Simulation summary

gaseous SbMe2⁻, singlet, anion of: dimethylantimony / ωB97X-D3(BJ) / Hirshfeld charge on Sb: -0.46 e / Hirshfeld fragment charge per coordinated methyl group: -0.27 e
gaseous SbH2(SiH3), name: dihydrido(silyl)antimony / ωB97X-D3(BJ) / Hirshfeld charge on Sb: 0.10 e / Hirshfeld charge on each terminal H atom bonded to the central Sb: -0.05 e / net charge on the silyl ligand from Hirshfeld analysis: -0.01 e
gaseous SbCl2I, name: dichloroiodoantimony / ωB97X-D3(BJ) / Hirshfeld charge on Sb: 0.43 e / Hirshfeld charge per Cl atom: -0.17 e / Hirshfeld charge on I: -0.09 e
gaseous SbO(OH)⁺, doublet, cation of: hydroxooxoantimony / ωB97X-D3(BJ) / Hirshfeld charge on Sb: 1.09 e / net Hirshfeld charge on the single-atom oxygen ligand of the central antimony: -0.09 e / total Hirshfeld charge on the hydroxido ligand: 0.00 e / Hirshfeld atomic spin population of antimony: 0.01 / Hirshfeld spin population of the monatomic O ligand on the central Sb: 0.94 / sum of Hirshfeld spin populations on O and H of the hydroxo ligand: 0.04
gaseous Sb(vinyl)2⁻, singlet, anion of: divinylantimony / ωB97X-D3(BJ) / Hirshfeld charge on Sb: -0.27 e / Hirshfeld charge on each vinyl ligand: -0.37 e
gaseous Sb(CF3)3⁻, doublet, anion of: tris(trifluoromethyl)antimony / ωB97X-D3(BJ) / Hirshfeld charge on Sb: 0.05 e / least positive Hirshfeld charge on one trifluoromethyl ligand: -0.38 e / most positive Hirshfeld charge on one trifluoromethyl ligand: -0.28 e / Hirshfeld atomic spin population of antimony: 0.64 / lowest Hirshfeld spin population on one trifluoromethyl ligand: 0.04 / highest Hirshfeld spin population on one trifluoromethyl ligand: 0.16